{"formula": "NbSSe", "sg": "R3m", "case": "sheet, 2 layers", "xc": "rev-vdW-DF2", "remark": "doubtful", "work function [eV]": 5.85}
{"formula": "ordered Hf₀.₅Ti₀.₅Si (010)", "sg": "P2₁/m", "case": "5.6 Å film", "xc": "DFT-PBE", "work function [eV]": 3.94}